{"compound": "triclinic SnZn4Ge3N8", "space_group": "P1", "method": "PET-MAD-S 1.6 (machine-learned potential)", "V/N [Å3/atom]": 12}
{"compound": "wurtzite cadmium selenide", "space_group": "P6_3mc", "method": "GGA-PBEsol", "average κ_L at 300 K [W/m-K]": 7.863, "lattice thermal conductivity perpendicular to the c axis at 300 K [W/m-K]": 7.634, "κ_L,c(300 K) [W/m-K]": 8.321, "κ_l,avg (300 K, no isotope scattering) [W/m-K]": 8.075, "experiment": "thermal conductivity 6.3 W/(m K) (300 K), thermal conductivity 6.2 W/(m K) (hexagonal, point group 6mm, single crystal, in the basal plane, 293 K), thermal conductivity 6.9 W/(m K) (hexagonal, single crystal, along c, undoped)"}
{"compound": "trigonal In3CuCo", "space_group": "P3m1", "system": "(11-20) in-plane biaxial strain of +3%, no out-of-plane cell relaxation", "method": "GGA-PBEsol", "electronic DOS in a window of about ±0.2 eV centered on the Fermi energy [states/eV per atom]": 0.399, "free-carrier plasma energy averaged over all directions [eV]": 4.079, "orientationally averaged ρλ figure of merit [10⁻¹⁶ Ω m²]": 17.37, "energy difference ΔE with respect to the unstrained lattice [meV/atom]": 21.77, "avg. in-plane stress (+ = tension) [GPa]": 5.999}
{"compound": "tetragonal CdPbSe2", "space_group": "P-4m2", "method": "rVV10+SOC", "frequency of the lowest Γ-point optical mode (negative values denote imaginary frequencies) [cm^-1]": -27.30}
{"compound": "orthorhombic SnNb2", "space_group": "Cmmm", "system": "at the lattice parameters of Hf2Sn", "method": "HSE", "computed energy gap [eV]": 0.0}
{"compound": "tetragonal Al4Ga2P3Sb3", "space_group": "P-4m2", "method": "LDA", "V/N [Å3/atom]": 24}
{"compound": "rhombohedral Hg5SeTe4", "space_group": "R3m", "method": "PET-OMat-S (machine-learned potential)", "V/N [Å3/atom]": 36}
{"compound": "cubic Sc6SiGeC2", "space_group": "Fm-3m", "system": "biaxial ε_∥ = -1.6%, (001) plane", "method": "SevenNet-0 (machine-learned potential)", "V/N [Å3/atom]": 17}
{"compound": "monoclinic ScAs3Se4Te2", "space_group": "Cm", "system": "at the lattice parameters of ScSb3Se4Te2", "method": "r2SCAN+D3(BJ)", "remark": "without LO-TO splitting", "highest phonon wavenumber at q = 0 (without LO–TO splitting) [cm^-1]": 262}
{"compound": "monoclinic AlCsS2", "space_group": "C2/c", "method": "PBE0", "computed energy gap [eV]": 5.2}
{"compound": "ScPtPdIn", "space_group": "F-43m", "system": "-3.6% biaxial strain in the (111) plane", "method": "r2SCAN+SOC", "V/N [Å3/atom]": 17}
{"compound": "BaMgCu2V2O8", "space_group": "P-3", "method": "r2SCAN+D3(BJ)-ATM", "remark": "without LO-TO splitting", "highest phonon wavenumber at q = 0 (without LO–TO splitting) [cm^-1]": 845}
{"compound": "triclinic FeInF6", "space_group": "P-1", "method": "PBEsol0", "Debye temperature from elastic constants [K]": 341.4}
{"compound": "orthorhombic GaAlAu4Mg2Ca2", "space_group": "C222", "system": "biaxial ε_∥ = -3%, (010) plane", "method": "SCAN", "remark": "doubtful", "electronic DOS in a window of about ±0.2 eV centered on the Fermi energy [states/eV per atom]": 0.403}
{"compound": "tetragonal GaAlN2", "space_group": "P4/mmm", "system": "superlattice with 1/1 periodicity", "method": "r²SCAN", "ρ [g/cm^3]": 5.851, "average nearest-neighbor distance ⟨d_NN⟩ [angstrom]": 2.068, "unit-cell edge length a [angstrom]": 2.924, "unit-cell edge length c [angstrom]": 4.140, "mean Al–neighbor distance (6 nearest neighbors) [angstrom]": 2.068, "mean Ga–neighbor distance (6 nearest neighbors) [angstrom]": 2.068}
{"compound": "rhombohedral Zn3Mg2Se5", "space_group": "R3m", "method": "rSCAN", "computed energy gap [eV]": 2.1}
{"compound": "Ca2MgZn3", "space_group": "R-3m", "method": "r2SCAN+D3(BJ)-ATM", "V/N [Å3/atom]": 21}
{"compound": "tetragonal YGe2", "space_group": "I4/mmm", "method": "HSE03", "frequency of the lowest Γ-point optical mode (negative values denote imaginary frequencies) [cm^-1]": 106.4}
{"compound": "tetragonal La2Al", "space_group": "P4/mmm", "method": "GGA-PBEsol", "remark": "without LO-TO splitting", "highest phonon wavenumber at q = 0 (without LO–TO splitting) [cm^-1]": 204}
{"compound": "orthorhombic PdNi2O4", "space_group": "Cmmm", "method": "HISS", "largest atomic spin magnetic moment [μB]": 1.758}
{"compound": "rhombohedral AuLaSi2", "space_group": "R-3m", "system": "at the lattice parameters of LaRhSi2", "method": "r²SCAN", "average nearest-neighbor distance ⟨d_NN⟩ [angstrom]": 2.630, "average Au-site bond length (6 nearest neighbors) [angstrom]": 2.514}
{"compound": "MoIr2Zn", "space_group": "P4/mmm", "method": "GGA-PBEsol", "formation energy per atom [eV/atom]": -0.3}
{"compound": "rhombohedral Sn2ZnMnO6", "space_group": "R3", "method": "r2SCAN+rVV10", "total magnetic moment per atom [μ_B/atom]": 0.5}
{"compound": "tetragonal lutetium tantalate (LuTaO4)", "space_group": "I4_1/a", "method": "r²SCAN", "remark": "doubtful", "effective mass of electrons [m_0]": 2.03}